First-principles data

Crystal; Space group; Functional; Calculated band gap [eV]
orthorhombic RuSr2O2S2; Imm2, orthorhombic; r2SCAN meta-GGA; 0.0